Computed values

1. AmAt3 [R-3, No. 148]: r²SCAN+rVV10 energy of exfoliation 13.3 meV Å⁻², layer exfoliation energy (ΔE_exf) 85 meV per atom, work function of the layer 5.83 eV, monolayer total magnetic moment 6 μB per formula unit
2. (010) MnNaF4 surface [P21/c, No. 14], F-terminated, with F beneath, from the bulk band edges: hybrid DFT (HSE06) ionization energy 8.32 eV